Calculated properties

[DFT-PBEsol] β-Si3N4(0001) with 6.0 NH2/nm² and 6.0 NH/nm², band of the C-C stretch of CH2 bonded to C and Ru (mixed with the C-C stretch of CH3 bonded to C; the lower in wavenumber of 2 such; one mode per cell) at the reacting site after the step Ru(dmbd)(CO)3 → Ru(dmbd)(CO)2* + CO (dmbd = 2,3-dimethylbutadiene), cell area 1.5 nm² (remark: such values missed their lab check in r2SCAN+rVV10; the product may have lower forms): harmonic wavenumber = 1261 cm-1
[DFT-r2SCAN] amorphous InGaO_x (In/Ga = 1/1), O atom (bonded to 2 In and 1 Ga; 2.98 Å from the defect) at an O vacancy with one H 3.0 Å away (charge +1; as H on metal; the missing O was bonded to 2 In and 2 Ga; the metals nearest to the vacant site are In at 2.2 Å, Ga at 2.4 Å, Ga at 2.4 Å, In at 2.8 Å and Ga at 3.4 Å) (remark: not checked against measurements; a learned potential made the glass; without the cell's charged background, about 0.2 eV higher per unit of positive charge; with the core hole its sign may differ): initial-state O 1s binding-energy shift (relative to its element's mean in the defect-free film) = 0.08 eV, initial-state O 1s binding-energy shift (relative to the same atom without the defect) = -0.02 eV
[ωB97M-V/SMD//B3LYP-D4] Ge–O scission in SiGe oxide by F⁻(aq) (cluster model: Ge(OH)3-OSiH3), explicit solvation by 2 further H2O, 1 mol dm⁻³ etchant, by an associative mechanism (remark: this method missed its lab check): electronic energy of the reactant complex relative to the separated reactants = -69.5 kJ/mol, electronic energy of the first transition state relative to the separated reactants (Ge-F forms) = -60.8 kJ/mol, electronic energy of the intermediate relative to the separated reactants (adduct) = -86.8 kJ/mol, electronic energy of the second transition state relative to the separated reactants (Ge-O breaks) = -27.8 kJ/mol, electronic energy of the product complex relative to the separated reactants = -72.5 kJ/mol
[rev-vdW-DF2] HfHCpCl adsorbed on Hf/N-terminated HfN(100) (remark: this method missed its lab check): formation energy (against Hf(s), CH4(g), HCl(g) and H2(g)) = 0.97 eV
[PBE0-D3(BJ)//ωB97X-D3(BJ)] gas-phase dissociative ionization e⁻ + Ge(Me-amd)2 → Ge(Me-amd) + Me-amd⁺ (rearranged) + 2 e⁻, Me-amd: N,N'-dimethylacetamidinato (remark: not checked against measurements): thermochemical threshold energy at 0 K = 11.13 eV
[rev-vdW-DF2 on r²SCAN+rVV10 geometries] glassy SiO_x at x = 1.75 (Si40O70 structural model), reaction Si-O + HBr → Si-Br + H-O of one molecule with one Si-O bond, search over bonds of this kind, lowest result (remark: the same calculation in r2SCAN+rVV10 missed its lab check on reaction energies; the glass is a bond-switching model): reaction energy (from the free gas and the empty glass, negative if favourable) = -0.33 eV
[rev-vdW-DF2] reaction iPr-amd* → CH3CH(CH3)NC(CH2)NCH(CH3)CH3* + H* on Co/Si-terminated CoSi2(110), iPr-amd: N,N'-diisopropylacetamidinate (remark: not checked against measurements): reaction energy (each species adsorbed separately) = 0.39 eV
[DFT-HSE06] alpha-Al2O3 in R-3c, interstitial Ni, net spin 0 μB at charge 0 and 1 μB at charge -1 (remark: one charge is never the lowest (negative U); from an extrapolated curve; such values missed their lab check): relaxation energy (charge -1, from the geometry of charge 0) = 1.51 eV, Huang Rhys factor (charge -1, from the geometry of charge 0) = 35
[BEEF-vdW on rev-vdW-DF2 geometries] clean Cu(110) single-crystal surface, ordered monolayer of the amine C8H19N (R-NH2 → RNH2*, R = octyl), areal density 4.46 nm⁻², 2-molecule supercell (remark: not checked against measurements; a thicker slab binds a little more weakly): reaction energy per molecule (from the uncoated surface and the gas, negative if favourable) = -0.93 eV
[DD-PBE0] interstitial O in amorphous In-Ga oxide (In:Ga = 1:5), at a site where it rests at charge 0 as a peroxide ion, with O bonded to Ga at 2.00 Å, Ga at 2.02 Å, and O bonded to Ga at 1.86 Å, In at 2.52 Å, Fermi level at the conduction band minimum, against ½O2 (remark: a learned potential made the glass; not checked against measurements, and a related check on crystals missed; a single hole may be bound too weakly; one site in one model; includes a lasting rearrangement of the glass): formation energy (charge -1) = -0.24 eV
[RPBE//rev-vdW-DF2] reaction Ni(acac)2(g) → Ni(s) + 5/2 C2H4(g) + 4 CO(g) + CH4(g), acac: acetylacetonate (remark: this method missed its lab check, putting depositions too far uphill): electronic reaction energy = 4.08 eV, reaction free energy with each gas at 1 bar (200 °C) = -1.37 eV, reaction free energy with each gas at 1 bar (300 °C) = -2.39 eV, reaction free energy with each gas at 1 bar (400 °C) = -3.40 eV
[DFT-r2SCAN] Cl at the coincidence interface of Cu(111) with W(110), most stable site, one solute atom per 1.11 nm², matched at 10:8 surface cells, rotated by 5.3°, W strained by -0.3% and -2.3% (remark: an idealized interface, with no sites tried inside the W): shortest Cl-Cu distance from the solute = 2.42 Å, shortest Cl-W distance from the solute = 2.47 Å, Bader charge of the Cl solute = -0.68 e, Voronoi volume of the Cl solute = 13.2 Å³